Calculations on AlSiP3 (space group Pnma) with DD-r2SCANH yield an excess of the least direct gap over the band gap by DD-r2SCANH of 1.02 eV.
With DD-r2SCANH with spin-orbit coupling, we obtain for LiCd2InTe4 (space group I-42m) an excess of the least direct gap over the band gap by DD-r2SCANH of 0.00 eV.
With DD-r2SCANH with spin-orbit coupling, we obtain for TlInO2 (space group R-3m, rhombohedral) an excess of the least direct gap over the band gap by DD-r2SCANH of 0.68 eV.
Calculations on PbBrCl (space group Pnma, orthorhombic) with DD-r2SCANH with spin-orbit coupling yield an excess of the least direct gap over the band gap by DD-r2SCANH of 0.17 eV.
Calculations on Th2(CN2)N2 (space group Cmce) with DD-r2SCANH with spin-orbit coupling yield an excess of the least direct gap over the band gap by DD-r2SCANH of 0.11 eV.
With DD-r2SCANH with spin-orbit coupling, we obtain for NbNBr2 (space group P21/m) an excess of the least direct gap over the band gap by DD-r2SCANH of 0.00 eV.
With DD-r2SCANH with spin-orbit coupling, we obtain for CsHICl (space group P4/mbm) an excess of the least direct gap over the band gap by DD-r2SCANH of 0.00 eV.
With DD-r2SCANH with spin-orbit coupling, we obtain for NaLi2InP2 (space group I-42d, tetragonal) an excess of the least direct gap over the band gap by DD-r2SCANH of 0.00 eV.
Calculations on Ga3Te4Cl (space group Cm) with DD-r2SCANH with spin-orbit coupling yield an excess of the least direct gap over the band gap by DD-r2SCANH of 0.04 eV.
Calculations on CsAlBr4 (space group Pnma, orthorhombic) with DD-r2SCANH with spin-orbit coupling yield an excess of the least direct gap over the band gap by DD-r2SCANH of 0.00 eV.
Calculations on CsB3O5 (space group P41, tetragonal) with DD-r2SCANH with spin-orbit coupling yield an excess of the least direct gap over the band gap by DD-r2SCANH of 0.00 eV.
With DD-r2SCANH, we obtain for ScOCl (space group Pmmn, orthorhombic) an excess of the least direct gap over the band gap by DD-r2SCANH of 0.00 eV.